r2SCAN run on Pt4PdAu (P4/mmm), neutral Pt-on-Au antisite, 24-atom cell, from the pure elements finished: formation energy = 0.0 eV
PET-OMat-S (machine-learned potential) run on PtPd2In (P4/mmm), neutral In-on-Pt antisite, 32-atom cell, from the pure elements finished: formation energy = -0.7 eV
r2SCAN run on Ga6PAs5 (C2), neutral Ga vacancy (site 2 of 3), 36-atom cell, from the pure elements finished: formation energy = 3.9 eV
PBEsol run on ordered Mg0.375Zn0.625O (R3m), neutral O vacancy (V_O) (site 3 of 8), 48-atom host supercell, chemical potentials taken from the elemental phases finished: formation energy = 6.1 eV
MS1 run on Mg5Zn2In (Fmmm), neutral Mg vacancy (V_Mg) (4-fold site), 32-atom host supercell, chemical potentials taken from the elemental phases (remark: doubtful: it includes the strain energy of another functional's geometry) finished: formation energy = 1.1 eV
PBEsol run on Na2SrSnI6 (R3), neutral Sr vacancy (V_Sr), 40-atom host supercell, chemical potentials taken from the elemental phases finished: formation energy = 5.9 eV
SOGGA run on Pb7S2Se2Te3 (P-1), neutral Se antisite on the Te site (Se_Te) (site 2 of 2), 28-atom host supercell, chemical potentials taken from the elemental phases (remark: doubtful: it includes the strain energy of another functional's geometry) finished: formation energy = -0.2 eV
SCAN+rVV10 run on Ba2Pd4InSn3 (P-4m2), neutral Pd vacancy (V_Pd) (site 2 of 3), 30-atom host supercell, chemical potentials taken from the elemental phases (remark: doubtful: it includes the strain energy of another functional's geometry) finished: formation energy = 1.2 eV